Calculated properties

DD-PBE0 on HSE06 geometries run on m-hafnia, Ta_Hf-C_O, charge +2, spin 1/2, on the O site with 3 Hf at a mean 2.08 Å, about C1 symmetry, nucleus: Hf with 7 O at 2.04 to 2.30 Å, 3.07 Å from the atom with the most spin (remark: hardly checked against measurements for such a metal; the isotropic part lacks core polarization) finished: Hf-177 isotropic HFCC = 13.9 MHz, dipolar ¹⁷⁷Hf hyperfine coupling constant T (A∥ = a_iso + 2T) = 0.99 MHz
RPBE on rescaled r2SCAN geometries run on OsAl (space group #221), isolated [110] wire in vacuum, 0.8 nm in diameter,, Al8Os8 per period, 16 atoms in total (remark: partly reconstructed from the ideal cut; functionals differ widely on its moments; its moments gain little, and may vanish with more k-points) finished: largest local magnetic moment on any atom = 0.13 μB, min. on-site moment μ_min (negative if antiparallel to μ_max) = -0.02 μB, net total of the atom-resolved magnetic moments (16-atom cell) = 0.44 μB
DFT-r2SCAN run on an N dangling bond (backed by three Ga) with added F near the interface of Al2O3 on Al0.25Ga0.75N(0001), 1.2 Å into the Al0.25Ga0.75N from interface 2, the N face, (000-1), of Al0.25Ga0.75N against Al2O3 (remark: one site in one model; the site was built around H, so may be tight; a lower structure may be missing; not checked against measurements) finished: binding energy with respect to atomic F (positive = exothermic binding), q = 0 → 0 = 2.73 eV, energy gain upon attaching an isolated fluorine atom with the electron chemical potential at the VBM of Al0.25Ga0.75N = 2.73 eV
r2SCAN+rVV10 run on interstitial O defect in the near-interface region of an amorphous SiO2/monolayer MoS2 stack, 0.1 Å into the monolayer MoS2 from interface 1, bonded to 1 S at charge 0, bonded to 1 S at charge -2 (remark: one site in one model; one charge is only metastable; a charge may be bound only by the small cell; the same calculation in HSE06 missed its lab check) finished: 0/-1 transition energy above the valence-band top of single-layer MoS2 = 1.96 eV
HSE06 band edges on the r2SCAN+rVV10 line-up run on shorted FeCAP made of (001)-oriented Pca21 Hf0.5Zr0.5O2 and (0001)-oriented, boron-terminated TiB2 electrodes, 8-cation-layer film, cation-ordered, TiB2 electrodes (AlB2 structure) strained to the film's lattice, monodomain, sharp interfaces, polarization referenced to the cubic fluorite phase (remark: this method missed its lab check) finished: hole Schottky barrier height with polarization pointing toward the interface = 2.40 eV
r2SCAN + one-dimensional multiphonon theory with HSE06 coupling run on β-Si3N4 (space group P63/m), interstitial Ta, net spin 2 μB at charge +3 and 3 μB at charge +2 (remark: the repulsion is overstated; such values missed their lab check badly, and real capture can be far faster) finished: hole trapping cross-section at 300 K, direct multiphonon mechanism, trap charge +2 before capture = 7.5e-24 cm²
PBE0-D3(BJ) on a saddle from the learned potential OrbMol-v2 run on gas-phase proton-transfer reaction WO(NH2)Cl3 + NH3 → WO(NH2)2Cl2 + HCl (remark: not checked against measurements; DFT didn't confirm this saddle) finished: E_el(TS) − ΣE_el(isolated reactants) for the singlet path = 7.8 kJ/mol
rev-vdW-DF2//r2SCAN+rVV10 run on α-cristobalite SiO2(101) at a hydroxyl coverage of 4.9 nm⁻² (one OH per silanol Si), reaction O-BBr2* + H2O → O-BBr(OH)* + HBr (co-reactant's ligand exchange; following O-H* + BBr3 → O-BBr2* + HBr; the grafted B is bonded to one O of the surface), lateral cell size 1.63 nm² (remark: r2SCAN+rVV10 missed its lab check on barriers) finished: E_act (adsorbed reactants → TS) = 0.40 eV, transition state energy E_TS referenced to the non-interacting reactants = -0.66 eV, reverse activation energy relative to the adsorbed products = 0.28 eV, overall energy barrier including desorption (largest rise from any state to a subsequent one) = 0.50 eV
r2SCAN on HSE06 geometries run on zincblende gallium arsenide (space group #216), Ga_As-B_Ga, charge +1, spin 1/2, about Cs symmetry, nucleus: As with 4 Ga at 2.44 to 2.47 Å, 4.04 Å from the atom with the most spin, mean of 2 alike (remark: probably depends on the cell's size) finished: quadrupole coupling constant e²qQ/h of ⁷⁵As = 18.3 MHz, local spin population from Voronoi analysis = 0.068 electrons
G0W0@ωB97X-D3(BJ)//ωB97X-D3(BJ) run on gaseous MoCp(allyl), name: (allyl)(cyclopentadienyl)molybdenum (remark: not checked against measurements; a ground state's spin is unsure) finished: vertical ionization energy from occupied level 13 (counted from the HOMO, degenerate levels as one) = 15.5 eV, vertical ionization energy from occupied level 14 (counted from the HOMO, degenerate levels as one) = 17.7 eV, vertical ionization energy from occupied level 15 (counted from the HOMO, degenerate levels as one) = 17.9 eV, vertical ionization energy from occupied level 16 (counted from the HOMO, degenerate levels as one) = 18.2 eV, vertical ionization energy from occupied level 17 (counted from the HOMO, degenerate levels as one) = 20.9 eV, vertical ionization energy from occupied level 18 (counted from the HOMO, degenerate levels as one) = 22.7 eV
DFT-PBEsol run on TiN(111) with a full layer of NH in place of the next N layer, band of the skeletal bend at Mo bonded to Cl, N and two O (one mode per cell) at the reacting site after the step N-H* + MoO2Cl2 → N-MoO2Cl* + HCl, A_cell = 0.9 nm² (remark: such values missed their lab check in r2SCAN+rVV10; an idealized termination; the product may have lower forms) finished: harmonic wavenumber = 308 cm⁻¹
RPBE on rescaled r2SCAN geometries run on titanium monosilicide (space group #62), Ar_i center, lowest-energy site, Ar coordinated by 3 Ti and 1 Si, host Si atoms pushed off their lattice sites, referenced to Ar gas (remark: not checked against measurements; the small cell strains the interstitial, raising its energy) finished: solution energy without ZPE correction = 10.21 eV, dissolution energy with r2SCAN zero-point correction = 10.26 eV
ωB97X-D3(BJ) run on gas-phase protonolysis TS for SnCl4 + HN(CH3)2 → Sn(N(CH3)2)Cl3 + HCl, on the S = 0 spin surface finished: bond-breaking Sn···Cl distance = 3.49 Å, Sn-Cl Mayer bond order (breaking bond) = 0.12, bond-breaking H···N distance = 1.47 Å, H-N Mayer bond order (breaking bond) = 0.20, incipient Sn–N bond distance = 2.04 Å, Mayer's bond order for the nascent tin-nitrogen bond = 0.81
HSE06+rVV10 on r2SCAN+rVV10 geometries run on one Ta atom on free-standing pristine monolayer 1H-MoS2, at 2% biaxial tension (remark: not checked against measurements; a lower state that displaces an atom of the sheet isn't counted) finished: through-plane migration barrier across the sheet from the deepest site = 1.20 eV
harmonic transition-state theory on RPBE//rev-vdW-DF2 run on SiClN(CH3)2* → N(CH3)2* + SiCl* on Si-terminated Mo5Si3(110) finished: decadic logarithm of the forward rate coefficient in s⁻¹ at 200 °C = 1.4, decadic logarithm of the forward rate coefficient in s⁻¹ at 300 °C = 3.2, decadic logarithm of the forward rate coefficient in s⁻¹ at 400 °C = 4.4, log10 of the backward rate constant in site⁻¹ s⁻¹ at 300 °C and unit coverages = 2.7
DFT-r2SCAN run on H_i point defect near the interface of a-Al2O3 on a-Si3N4, depth of 4.6 Å in amorphous Al2O3 from interface 1, 1 O neighbor(s) in charge state +1, 1 Al neighbor(s) in charge state -1, E_F = E_VBM of a-Si3N4, referenced to molecular H2 (remark: one site in one model; its depth differs with its charge; not checked against measurements) finished: E^f (q = +1) = -0.24 eV
DFT-r2SCAN run on monolayer CuInP2Se6 in the CuInP2S6 structure, at -1% biaxial strain, in a form with the mobile ion in the middle plane, moved towards the other metal, on the polar form's lattice (remark: not checked against measurements) finished: energy relative to the polar phase = 110.45 meV per 10-atom cell
DFT-PBEsol run on Hf0.5Zr0.5O2:Sn (6.25 cat%) in the monoclinic P21/c phase, film constrained in plane to the (111) net of the polar phase, biaxially strained by +2%, own lowest-energy orientation, alloy modeled by one Hf15Zr15Sn2O64 SQS (remark: not checked against measurements) finished: total energy difference with respect to the Pca2_1 ferroelectric film = -14.8 meV per formula unit
PBEsol on HSE06 geometries run on sapphire (aluminum oxide), Mo_Al center, Q = +1, S = 1, ~C1 finished: total net spin on aluminum atoms = 0.06 electrons, total net spin on molybdenum atoms = 1.50 electrons, total net spin on oxygen atoms = 0.45 electrons
r2SCAN with semicore states run on amorphous In-Ga oxide (In:Ga = 1:5), O atom (bonded to 1 In and 2 Ga at 1.88 to 2.14 Å), defect-free, quenched sample 8 (remark: such values missed their lab check; a learned potential made the glass) finished: ¹⁷O quadrupolar coupling constant C_Q = 5.42 MHz
RPBE on rescaled rev-vdW-DF2 geometries run on Ta substituting for one Co atom in the top layer of Co/Si-terminated CoSi2(110) (remark: the same calculation in rev-vdW-DF2 missed its lab check on pure metals; reference state: metastable, as the impurity lies lower away from the site) finished: segregation energy relative to the equivalent site 3.8 Å below the surface (negative if this site is favored) = -0.92 eV
LAK ΔSCF on r2SCAN geometries run on a-InGaZnO (In:Ga:Zn = 5:1:6), Zn atom (with a share of the trapped electrons; neighbours O at 1.93, 1.95 and 2.40 Å; nearest metal Ga at 2.42 Å; 1.56 Å from the defect) at an O vacancy with one H 2.0 Å away (charge -1; as H on metal; the missing O was bonded to 1 In, 1 Ga and 1 Zn; the metals nearest to the vacant site are Zn at 1.6 Å, Ga at 1.7 Å, In at 2.3 Å, Zn at 3.4 Å and In at 3.4 Å) (remark: not checked against measurements; a learned potential made the glass; it may ionize in a larger cell; metals trap two of the electrons, and in HSE06 such forms are almost never as stable as charge +1; without the cell's charged background, about 0.2 eV higher per unit of positive charge) finished: core-electron binding energy shift ΔCEBE of Zn 2p from the Zn mean in the defect-free film = -0.31 eV
r2SCAN + T-matrix and Boltzmann transport run on bixbyite In2O3 (space group Ia-3), interstitial Ni, charge +2, 2 unpaired electrons, no free-carrier scattering, 1e20 defects/cm³ (remark: this method missed its lab check on dopants that give free carriers; the defect's scattering is probably a little low; leaves out scattering by the defect's spin or reorientation) finished: mean phonon relaxation rate due to defect scattering at 0.5 THz = 0.032 ns⁻¹, mean phonon relaxation rate due to defect scattering at 1 THz = 0.58 ns⁻¹, mean phonon relaxation rate due to defect scattering at 1.5 THz = 3.7 ns⁻¹, mean phonon relaxation rate due to defect scattering at 2 THz = 17 ns⁻¹, mean phonon relaxation rate due to defect scattering at 3 THz = 97 ns⁻¹, mean phonon relaxation rate due to defect scattering at 4 THz = 100 ns⁻¹
RPBE on r2SCAN+rVV10 geometries run on Al(001)/P4mm-PbZr0.5Ti0.5O3(001)/Al(001) junction in short circuit, 16 cation planes thick, ending in (Zr,Ti)O2 below and PbO above, ordered alloy, fcc Al strained to fit the film, abrupt single-domain model (remark: not checked against measurements; an electrode reconstructed) finished: net energy change on reversing the polarization from down to up = -1.20 J m-2
r2SCAN on HSE06 geometries run on MgO (space group Fm-3m), Ag on Mg's site, charge +2, spin 1/2, about D4h symmetry, nucleus: Mg with 6 O at 2.05 to 2.17 Å, 3.03 Å from the atom with the most spin, mean of 8 alike (remark: the sign means little, as η is near 1) finished: ²⁵Mg NQCC = -2.06 MHz
ωB97X-D3(BJ) run on gaseous Ta(CH3O)(CH3)2Cl2 finished: electric dipole moment = 4.80 D
ωB97M-V/SMD//B3LYP-D4 run on the first intermediate in the aqueous cleavage of the Si-N bond of Si(OSiH3)2(NH2)-NHSiH3 (a cluster model of silicon oxynitride) by H2F3⁻, 3 further explicit waters, etchant at 1 mol/L, associative path; at this point: adduct finished: WBI of the Si–N bond to the leaving group = 0.76, net atomic charge of the silicon centre from intrinsic atomic orbitals = 1.83 e, intrinsic atomic orbital (IAO) charge of the departing nitrogen = -1.17 e, bond order (Wiberg) of the new Si–F linkage = 0.46
LAK on r2SCAN geometries run on amorphous In-Zn oxide (In:Zn = 1:2), O atom (bonded to 1 In and 2 Zn at 1.92 to 2.08 Å), defect-free, quenched sample 4 (remark: such values missed their lab check; a learned potential made the glass) finished: ¹⁷O quadrupolar coupling constant C_Q = 4.26 MHz
DFT (LDA) run on wurtzite Zn0.67Mg0.33O doped with Al (4.17% of cation sites), charge-compensated by cation vacancies (2.08% of cation sites), zero stress, one Zn29Mg16Al2O48 SQS supercell, best unconstrained minimum-energy path found for switching 48 f.u. (remark: not checked against measurements) finished: polarisation switching barrier = 36.3 meV per formula unit
DD-r2SCAN run on monoclinic gallium(III) oxide, Be_Ga center, Ga site type: 4 × O at mean 1.84 Å, spin polarization 2 μB at q = +1 and 1 μB at q = 0 (remark: the same atoms are lower as another defect; such values missed their lab check) finished: reorganization energy in charge state +1, from the optimized geometry of charge state 0 = 1.33 eV, Huang–Rhys factor in charge state +1, starting from the geometry of charge state 0 = 33, effective phonon frequency ħΩ for charge state +1 in the +1/0 configuration coordinate diagram = 35 meV, reorganization energy in charge state 0, from the optimized geometry of charge state +1 = 1.52 eV, Huang–Rhys factor in charge state 0, starting from the geometry of charge state +1 = 35, effective phonon frequency ħΩ for charge state 0 in the +1/0 configuration coordinate diagram = 39 meV
DFT-HSE06 run on rhombohedral BTO, Au_i center (remark: this charge state isn't settled) finished: minimum Au–O interatomic distance in charge state +4 = 1.98 Å, minimum Au–O interatomic distance in charge state +3 = 1.97 Å, minimum Au–O interatomic distance in charge state +1 = 1.94 Å
HSE06 on r2SCAN geometries run on amorphous InGaZnO4 cooled from the melt at 3 K/ps, Zn atom (neighbours O at 1.90, 1.94 and 2.07 Å; H at 1.74 Å; nearest metal Ga at 3.18 Å; 1.74 Å from the defect) at an O vacancy holding one H (charge +1; as H on metal; the missing O was bonded to 1 In, 1 Ga and 1 Zn; nearest metals Zn at 1.8 Å, In at 2.0 Å, Ga at 2.5 Å, Ga at 3.3 Å and In at 3.7 Å) (remark: such values missed their lab check; a learned potential made the glass; the sign means little, as η is near 1) finished: ⁶⁷Zn NMR quadrupolar coupling parameter C_Q = -20.9 MHz, quadrupolar asymmetry parameter η_Q = 0.87